DFT results

r²SCAN gives HfZrVN3 (No. 44) a DOS within ~0.2 eV of E_F of 0.234 states/eV per atom, an electron spin polarization in an energy window around E_F of 1.03 % and a largest on-site spin moment of 1.984 μB. vdW-DF-C09 predicts that the ScZn2 (10-10) surface (No. 194) (film 9.0 angstroms in thickness) has a work function of 2.64 eV. DFT-LDA gives the (110) surface of Mg4AgIn5 (P4/mmm) (9.1 Å film) (remark: doubtful: it includes the strain energy of another functional's geometry) a specific surface energy of 0.82 J/m². r2SCAN+D3(BJ)-ATM gives the (10-10) surface of HfZr2 (P6/mmm) (8.6 Å film) a DOS within ~0.2 eV of E_F of 1.170 states/eV per atom. r²SCAN predicts that a Fe atom occupying a Co lattice site (Fe_{Co}) (next to 12 Co) in RuRh2Co2 (No. 156) (25% Fe substitution) has a DOS within ~0.4 eV of E_F of 1.103 states/eV per atom, an electron spin polarization in an energy window around E_F of -9.72 %, a total magnetic moment per cell of 9.189 μB and a largest on-site spin moment of 3.025 μB. GGA-PBEsol predicts that a Bi atom occupying a Ni lattice site (Bi_{Ni}) in spinel Ni2GeO4 (1 of 8 replaced) has a ΔE_sub of 1.25 eV. r²SCAN gives Sn2Ge2Si3C (No. 6) a DOS within ~0.4 eV of E_F of 0.099 states/eV per atom and a Ge4Si3C–Sn4Si3C mixing energy (R3m endmembers as reference) of 27.09 meV/atom. TM predicts that the Mg2Cd3STe4 (11-20) surface (No. 160) (film 6.7 angstroms in thickness) (remark: doubtful: it includes the strain energy of another functional's geometry) has a specific surface energy of 0.35 J/m². r²SCAN gives the (10-10) surface of Sr2CaAg6 (P6/mmm) (21.2 Å film) a mean distance to the closest neighbouring atom of 2.923 Å, a film thickness (nucleus to nucleus) of 18.94 Å and a minimum atomic pair distance r_min of 2.712 Å. TM predicts that a Ge atom occupying a Sn lattice site (Ge_{Sn}) in AgGaSn2 (No. 123) (5% Ge substitution) (remark: doubtful) has a DOS within ~0.4 eV of E_F of 0.370 states/eV per atom. SevenNet-l3i5 (machine-learned potential) gives Ba2Au2Sn (No. 71) (remark: without LO-TO splitting) a highest Γ-point phonon frequency of 73 cm^-1. HSE predicts that Fe5CoPd2Pt2 (No. 25) (remark: doubtful: it includes the strain energy of another functional's geometry) has a ΔH_f of -0.39 eV/atom.